S2SnTa (P63/mmc, No. 194) by r2SCAN meta-GGA => density 7.18 g/cm³, energy above competing phases 5 meV/atom, states at Fermi level 0.27 per eV per atom; vs expt.: density = 7.31 g/cm³ (density from cell, neutron powder diffraction)
(PI4)(PO2I2) (P1) by optB86b-vdW => density 4.04 g/cm³, energy above competing phases 128 meV/atom
F7Mn2Rb3 (I4/mmm, No. 139) by r2SCAN+U => density 4.13 g/cm³, energy above competing phases -1 meV/atom
AuTeTl (Pmma, No. 51) by rev-vdW-DF2 => density 9.52 g/cm³, energy above competing phases 1 meV/atom, states at Fermi level 0.08 per eV per atom
Ga2LaRu3 (P6/mmm, No. 191) by r2SCAN meta-GGA => density 9.11 g/cm³, energy above competing phases 59 meV/atom, cohesive energy 5.12 eV/atom, states at Fermi level 0.70 per eV per atom
La5N10V4 (I4/mmm, No. 139) by DFT (PBE) => density 6.54 g/cm³, energy above competing phases 47 meV/atom, cohesive energy 6.25 eV/atom, states at Fermi level 0.17 per eV per atom
BaThBr6 (Pmma) by r2SCAN+rVV10 => density 5.68 g/cm³, energy above competing phases 45 meV/atom, cohesive energy 4.34 eV/atom
CoFe4GaO8 (R3m, No. 160) by r2SCAN+U => density 5.28 g/cm³, energy above competing phases 18 meV/atom